B3 AlAs, Cu_Al center, charge -2 | DFT (r2SCAN) | copper–arsenic distance for the 4 closest arsenic neighbors: 2.39 angstrom | radial force constant k_r between Cu and each of its 4 nearest As neighbours: 3.8 eV/Å²